| Formula | Space group | System | Theory | Remark | Result |
|---|---|---|---|---|---|
| AlCo7 | Fm-3m | +0.75% uniaxial strain along [001] | PET-OMat-S (machine-learned potential) | without LO-TO splitting | highest Γ-point phonon frequency 364 cm-1 |
| Ag5H4F | R-3m | - | PBEsol | - | second-order elastic constant C11 118.0 GPa; second-order elastic constant C12 104.2 GPa; second-order elastic constant C13 90.45 GPa; second-order elastic constant C33 168.0 GPa; second-order elastic constant C44 12.94 GPa |